First-principles data

Crystal; Symmetry; Method; Result
Ag4GeTe4; Cmcm; r2SCAN+rVV10; "average QTAIM atomic volume of Ag 22.7 Å³; average QTAIM atomic volume of Ge 21.4 Å³; average QTAIM atomic volume of Te 35.6 Å³"
ZrCoGe; P4/nmm; r2SCAN; "average QTAIM atomic volume of Zr 14.9 Å³; average QTAIM atomic volume of Co 12.5 Å³; average QTAIM atomic volume of Ge 20.4 Å³"
CuH3IO6·H2O; P212121; r2SCAN+rVV10; "average QTAIM atomic volume of Cu 9.5 Å³; average QTAIM atomic volume of H 1.5 Å³; average QTAIM atomic volume of I 8.6 Å³; average QTAIM atomic volume of O 14.5 Å³"
CoNdGe3; I4mm; r2SCAN; "average QTAIM atomic volume of Nd 19.4 Å³; average QTAIM atomic volume of Co 14.2 Å³; average QTAIM atomic volume of Ge 19.0 Å³"
Hf3Mn2Cu; P4/mmm; r2SCAN; "average QTAIM atomic volume of Hf 16.6 Å³; average QTAIM atomic volume of Mn 18.7 Å³; average QTAIM atomic volume of Cu 18.3 Å³"
BaSrAs2; Cm; r2SCAN+rVV10; "average QTAIM atomic volume of Ba 28.0 Å³; average QTAIM atomic volume of Sr 21.1 Å³; average QTAIM atomic volume of As 37.2 Å³"
Y6Rh2Ga; Immm; r2SCAN; "average QTAIM atomic volume of Y 21.1 Å³; average QTAIM atomic volume of Rh 31.4 Å³; average QTAIM atomic volume of Ga 39.4 Å³"
CaRuIr2Ga4; R-3m; r2SCAN; "average QTAIM atomic volume of Ca 14.1 Å³; average QTAIM atomic volume of Ru 15.6 Å³; average QTAIM atomic volume of Ir 23.8 Å³; average QTAIM atomic volume of Ga 14.1 Å³"